Relaxed structures from a DFT study of NiCp2 adsorbed on bare RuAl(110)

They can include metastable forms and reference structures, such as a clean host or a free molecule. Learned potentials proposed many of the starting structures, and made any amorphous part.

A slab (Al32C10H10NiRu32, net moment 0.7 μB), relaxed in r2SCAN+rVV10 with the first 32 atoms held:
85
Lattice="11.9071 0 0 -5.9535 8.4196 0 0 0 27" pbc="T T F"
Al 1.488 0 5
Al 4.465 0 5
Al 7.442 0 5
Al 10.419 0 5
Ru 0 2.105 5
Ru 2.977 2.105 5
Ru 5.954 2.105 5
Ru 8.93 2.105 5
Al -1.488 4.21 5
Al 1.488 4.21 5
Al 4.465 4.21 5
Al 7.442 4.21 5
Ru -2.977 6.315 5
Ru 0 6.315 5
Ru 2.977 6.315 5
Ru 5.954 6.315 5
Ru 0 0 7.105
Ru 2.977 0 7.105
Ru 5.954 0 7.105
Ru 8.93 0 7.105
Al -1.488 2.105 7.105
Al 1.488 2.105 7.105
Al 4.465 2.105 7.105
Al 7.442 2.105 7.105
Ru -2.977 4.21 7.105
Ru 0 4.21 7.105
Ru 2.977 4.21 7.105
Ru 5.954 4.21 7.105
Al -4.465 6.315 7.105
Al -1.488 6.315 7.105
Al 1.488 6.315 7.105
Al 4.465 6.315 7.105
Al 1.464 -0.001 9.207
Ru -0.011 2.103 9.209
Ru 2.991 2.104 9.18
Ru 5.955 2.101 9.189
Ru 8.914 2.11 9.185
Al -1.473 4.219 9.209
Al 4.465 4.204 9.159
Al 7.445 4.217 9.184
Ru -2.978 6.319 9.187
Ru 0.004 6.319 9.191
Ru 2.979 6.303 9.208
Ru 5.949 6.315 9.204
Al -1.493 8.415 9.172
Al 1.509 8.417 9.166
Al 10.412 0.003 9.272
Al 1.482 4.2 9.258
Al 1.549 2.08 11.21
Al 10.324 2.123 11.216
Al 1.466 6.292 11.222
Al 4.464 6.374 11.229
Ru 5.982 0.035 11.252
Al 4.464 2.053 11.274
Al 7.454 2.164 11.287
Ru 5.9 4.18 11.258
Ru -2.988 4.274 11.287
Al -1.454 6.335 11.267
Al 7.415 6.307 11.268
Ru -2.955 8.381 11.279
Ru -0.008 4.19 11.45
Ru 3.06 4.171 11.398
Ru 0.023 0.017 11.479
Ru 8.85 0.011 11.461
Ni -0.08 2.139 12.995
C 1.206 5 13.257
C 5.122 7.419 13.324
C 3.627 7.533 13.329
H 1.123 6.076 13.445
C 2.492 4.341 13.543
H 5.579 6.484 13.639
C 9.265 0.478 13.654
H 3.433 4.877 13.666
H 3.038 6.73 13.749
C 0.157 4.153 13.843
C 11.603 0.238 13.885
H 8.315 0.756 14.092
C 10.492 1.136 14.11
H -0.788 4.568 14.167
C 2.222 3.208 14.348
H 0.614 0.234 14.459
C 0.846 3.101 14.582
H 2.979 2.547 14.749
H 10.422 1.852 14.922
H 0.427 2.521 15.393

A slab (Al32C10H10NiRu32, net moment 2.5 μB), relaxed in r2SCAN+rVV10 with the first 32 atoms held:
85
Lattice="11.9071 0 0 -5.9535 8.4196 0 0 0 27" pbc="T T F"
Al 1.488 0 5
Al 4.465 0 5
Al 7.442 0 5
Al 10.419 0 5
Ru 0 2.105 5
Ru 2.977 2.105 5
Ru 5.954 2.105 5
Ru 8.93 2.105 5
Al -1.488 4.21 5
Al 1.488 4.21 5
Al 4.465 4.21 5
Al 7.442 4.21 5
Ru -2.977 6.315 5
Ru 0 6.315 5
Ru 2.977 6.315 5
Ru 5.954 6.315 5
Ru 0 0 7.105
Ru 2.977 0 7.105
Ru 5.954 0 7.105
Ru 8.93 0 7.105
Al -1.488 2.105 7.105
Al 1.488 2.105 7.105
Al 4.465 2.105 7.105
Al 7.442 2.105 7.105
Ru -2.977 4.21 7.105
Ru 0 4.21 7.105
Ru 2.977 4.21 7.105
Ru 5.954 4.21 7.105
Al -4.465 6.315 7.105
Al -1.488 6.315 7.105
Al 1.488 6.315 7.105
Al 4.465 6.315 7.105
Al 4.46 0.012 9.166
Ru 0.019 2.108 9.194
Ru 2.97 2.104 9.202
Ru 5.958 2.099 9.212
Ru 8.924 2.103 9.226
Al 1.463 4.21 9.185
Al 4.47 4.193 9.16
Al 7.463 4.204 9.211
Ru -2.982 6.32 9.196
Ru -0.001 6.328 9.182
Ru 2.98 6.3 9.182
Ru 5.95 6.31 9.175
Al -4.474 8.417 9.165
Al 1.521 8.418 9.209
Al -1.493 4.213 9.268
Al 4.46 8.417 9.264
Al -1.424 2.1 11.162
Al -1.492 6.338 11.179
Al 1.483 6.292 11.194
Al 4.438 6.278 11.19
Al 7.409 6.29 11.215
Ru 2.937 0.042 11.252
Ru 5.931 0.037 11.254
Al 1.444 2.109 11.33
Al 4.459 2.098 11.3
Ru 2.966 4.158 11.256
Ru 5.909 4.199 11.273
Al 7.487 2.121 11.365
Ru -5.919 8.391 11.436
Ru 0.002 4.24 11.501
Ru 8.905 4.238 11.485
Ru 2.932 8.378 11.507
Ni 9.353 2.148 13.128
C -0.762 5.474 13.231
C -2.266 5.582 13.177
C 4.027 7.316 13.206
H 4.082 6.221 13.3
H -2.74 6.535 13.415
H -0.184 6.341 13.541
C 5.246 8.109 13.491
C -0.452 4.154 13.716
C -2.81 4.364 13.745
C 2.879 8.001 13.745
H 6.125 7.598 13.884
H 1.946 7.519 14.004
C -1.703 3.535 14.196
H 0.486 3.949 14.218
H 8.137 4.367 14.245
C 10.724 0.823 14.27
C 9.334 0.722 14.49
H -0.502 1.471 14.799
H -1.705 3.152 15.215
H 8.769 1.232 15.266

A slab (Al32C10H10NiRu32), relaxed in rev-vdW-DF2 with the first 32 atoms held:
85
Lattice="11.9714 0 0 -5.9857 8.465 0 0 0 27.1458" pbc="T T F"
Al 1.496 0 5.027
Al 4.489 0 5.027
Al 7.482 0 5.027
Al 10.475 0 5.027
Ru 0 2.116 5.027
Ru 2.993 2.116 5.027
Ru 5.986 2.116 5.027
Ru 8.978 2.116 5.027
Al -1.496 4.233 5.027
Al 1.496 4.233 5.027
Al 4.489 4.233 5.027
Al 7.482 4.233 5.027
Ru -2.993 6.349 5.027
Ru 0 6.349 5.027
Ru 2.993 6.349 5.027
Ru 5.986 6.349 5.027
Ru 0 0 7.143
Ru 2.993 0 7.143
Ru 5.986 0 7.143
Ru 8.978 0 7.143
Al -1.496 2.116 7.143
Al 1.496 2.116 7.143
Al 4.489 2.116 7.143
Al 7.482 2.116 7.143
Ru -2.993 4.233 7.143
Ru 0 4.233 7.143
Ru 2.993 4.233 7.143
Ru 5.986 4.233 7.143
Al -4.489 6.349 7.143
Al -1.496 6.349 7.143
Al 1.496 6.349 7.143
Al 4.489 6.349 7.143
Ru 3.004 2.116 9.227
Ru 5.987 2.111 9.233
Ru 8.965 2.118 9.23
Al 4.487 4.224 9.204
Al 7.487 4.237 9.231
Ru 2.995 6.337 9.245
Ru 5.984 6.35 9.245
Ru -2.995 6.352 9.231
Ru 0.003 6.352 9.235
Al -1.502 8.462 9.221
Al 1.52 8.463 9.217
Al 1.47 -0.001 9.254
Al 10.47 0.002 9.322
Ru -0.011 2.114 9.258
Al -1.477 4.242 9.256
Al 1.489 4.223 9.308
Ru 6.012 0.035 11.292
Al 1.559 2.086 11.292
Al 10.375 2.133 11.291
Ru 5.934 4.201 11.294
Ru -3.002 4.293 11.324
Al 1.473 6.333 11.281
Al 7.452 6.333 11.35
Al -1.462 6.37 11.348
Al 4.487 6.393 11.284
Ru -2.978 8.422 11.316
Al 4.485 2.063 11.359
Al 7.495 2.171 11.367
Ru 3.07 4.195 11.439
Ru 0.021 0.005 11.525
Ru 8.909 0.004 11.511
Ru -0.006 4.217 11.503
Ni -0.081 2.149 13.064
C 1.172 5.019 13.324
C 5.153 7.491 13.4
C 3.654 7.588 13.392
H 1.088 6.101 13.522
C 2.476 4.365 13.578
C 9.304 0.485 13.73
H 3.41 4.923 13.726
H 5.618 6.55 13.714
H 3.064 6.77 13.805
C 0.139 4.161 13.926
C 11.646 0.266 13.987
H 8.339 0.756 14.158
C 10.522 1.152 14.2
H -0.817 4.564 14.26
C 2.225 3.225 14.395
H 0.597 0.265 14.57
C 0.85 3.112 14.659
H 2.999 2.566 14.789
H 10.444 1.896 14.997
H 0.445 2.53 15.487

A slab (Al32C10H10NiRu32), relaxed in vdW-DF2 with the first 32 atoms held:
85
Lattice="12.2309 0 0 -6.1155 8.6486 0 0 0 27.7344" pbc="T T F"
Al 1.528 0 5.136
Al 4.586 0 5.136
Al 7.644 0 5.136
Al 10.702 0 5.136
Ru 0 2.162 5.136
Ru 3.058 2.162 5.136
Ru 6.116 2.162 5.136
Ru 9.173 2.162 5.136
Al -1.529 4.324 5.136
Al 1.529 4.324 5.136
Al 4.586 4.324 5.136
Al 7.644 4.324 5.136
Ru -3.058 6.487 5.136
Ru 0 6.487 5.136
Ru 3.058 6.487 5.136
Ru 6.116 6.487 5.136
Ru 0 0 7.298
Ru 3.058 0 7.298
Ru 6.116 0 7.298
Ru 9.173 0 7.298
Al -1.528 2.162 7.298
Al 1.529 2.162 7.298
Al 4.586 2.162 7.298
Al 7.644 2.162 7.298
Ru -3.058 4.324 7.298
Ru 0 4.324 7.298
Ru 3.058 4.324 7.298
Ru 6.116 4.324 7.298
Al -4.586 6.487 7.298
Al -1.528 6.487 7.298
Al 1.529 6.487 7.298
Al 4.586 6.487 7.298
Al 4.572 0.007 9.419
Al 7.652 0.007 9.426
Ru 9.18 2.149 9.447
Ru 3.05 2.174 9.447
Ru 6.115 2.162 9.432
Al 4.578 4.317 9.426
Al 7.658 4.317 9.418
Ru -3.058 6.487 9.434
Ru -0.017 6.489 9.419
Ru 3.057 6.486 9.411
Ru 6.131 6.483 9.418
Al 1.502 0.001 9.462
Ru -0.001 2.162 9.456
Al -1.504 4.323 9.462
Al 1.511 4.325 9.516
Al 4.604 8.647 9.516
Al 4.612 6.433 11.448
Al 1.502 6.536 11.448
Ru 6.099 0.047 11.55
Al 1.544 2.097 11.577
Al -1.547 2.224 11.577
Al 4.556 2.16 11.603
Al 7.674 2.162 11.603
Ru 6.13 4.276 11.55
Ru -3.072 4.364 11.567
Al -1.502 6.483 11.592
Al 7.616 6.488 11.592
Ru -3.045 8.608 11.567
Ru 3.076 4.344 11.689
Ru 3.036 8.624 11.688
Ru 0.049 4.343 11.789
Ru 6.062 8.626 11.788
Ni -0.003 2.155 13.449
C 2.459 4.719 14.011
C 1.025 5.046 13.964
H 3.246 5.46 13.988
H 0.672 6.068 14.013
H 5.439 6.895 14.011
H 2.863 7.477 13.983
C 5.077 7.914 13.961
C 3.64 8.228 14
C 11.871 0.318 14.679
C 9.604 0.789 14.731
C 2.596 3.509 14.743
C 0.333 3.999 14.678
H 8.661 1.267 14.955
H 3.533 3.022 14.971
H 0.642 0.204 15.068
H -0.671 4.118 15.058
C 10.872 1.241 15.152
C 1.321 3.067 15.157
H -1.204 2.054 15.843
H 1.156 2.26 15.853
